{"compound": "Cu Σ11(113) grain boundary", "method": "LDA (CP2K, on a learned potential's structure, mesh ang: 28, transmission mesh ang: 130)", "specific GB resistivity γ [fΩ m²]": 0.061}